Calculated properties

When the reaction Si-O-H* + SiH(NMe2)3 → Si-O-SiH(NMe2)2* + HNMe2 (next cycle's ligand exchange; following O-H* + SiCl4 → O-SiCl3* + HCl and then O-SiCl3* + H2O → O-SiCl2(OH)* + HCl and then O-SiCl2(OH)* + H2O → O-SiCl(OH)2* + HCl and then O-SiCl(OH)2* + H2O → O-Si(OH)3* + HCl; the grafted Si is bonded to one O of the surface) on α-cristobalite SiO2(101) with 4.9 single silanols per nm² (1.63 nm² cell) is calculated with transition-state theory on HSE06-D3(BJ)//r2SCAN+rVV10 (remark: r2SCAN+rVV10 missed its lab check on barriers), the log10 of the rate constant (s⁻¹) for reaction from the adsorbed state at 100 °C is 2.4, the log10 of the rate constant (s⁻¹) for reaction from the adsorbed state at 200 °C is 4.7, the log10 of the rate constant (s⁻¹) for reaction from the adsorbed state at 300 °C is 6.1 and the log10 of the rate constant (s⁻¹) for reaction from the adsorbed state at 400 °C is 7.1.